Within PBEsol (partly with r2SCAN force constants) + Boltzmann transport (3- and 4-phonon and isotope scattering), GaAs (RTA, 300 K) is found to have a phonon mean free path (below which 10% of the heat is carried) of 20 nm, a phonon mean free path (below which 50% of the heat is carried) of 230 nm and a phonon mean free path (below which 90% of the heat is carried) of 2100 nm.
Within HSE06 (partly with r2SCAN force constants) + Boltzmann transport (3- and 4-phonon and isotope scattering), monoclinic ZrO₂ (space group P2₁/c, #14) (RTA, 300 K) (remark: the host's anharmonic force constants fit less well than usual) is found to have a phonon mean free path (below which 10% of the heat is carried) of 2.7 nm, a phonon mean free path (below which 50% of the heat is carried) of 30 nm and a phonon mean free path (below which 90% of the heat is carried) of 290 nm.
C (space group Fd3̄m, #227) (RTA, 300 K) was studied in r2SCAN + Boltzmann transport (3- and 4-phonon and isotope scattering), where its phonon mean free path (below which 10% of the heat is carried) equals 240 nm, its phonon mean free path (below which 50% of the heat is carried) equals 540 nm and its phonon mean free path (below which 90% of the heat is carried) equals 14000 nm.
InP (RTA, 300 K) was studied in HSE06 (partly with r2SCAN force constants) + Boltzmann transport (3- and 4-phonon and isotope scattering), where its phonon mean free path (below which 10% of the heat is carried) equals 73 nm, its phonon mean free path (below which 50% of the heat is carried) equals 710 nm and its phonon mean free path (below which 90% of the heat is carried) equals 5400 nm.